Calculated properties

[r2SCAN+rVV10] α-quartz SiO2(0001) surface with 9.7 geminal silanols/nm², band of the Si-O stretch of OH bonded to Si (the lower in wavenumber of 2 such; one mode per cell) at the reacting site after the step O-H* + SiMe3(NMe2) → O-SiMe3* + HNMe2, cell area 1.4 nm² (remark: not checked against measurements; the product may have lower forms; less sure, as it couples to atoms that were held): infrared intensity (per cell, field normal to the surface) = 12 km/mol